Within PBE, cubic SnSi$_7$ (#215) is found to have a shear modulus (Hill average) of 53.72 GPa, a Young's modulus (Hill average) of 131.3 GPa, an elastic constant C11 of 133.4 GPa, an elastic constant C12 of 51.24 GPa and an elastic constant C44 of 64.30 GPa.